DFT results

When a two-dimensional crystal of SSeSn2 is calculated with WC, the electron affinity (EA) is 3.4 eV.
When tetragonal NNbOPd (space group P4/nmm, tetragonal) is calculated with PBEsol, the electronic DOS in a window of about ±0.2 eV centered on the Fermi energy is 0.545 states/eV per atom.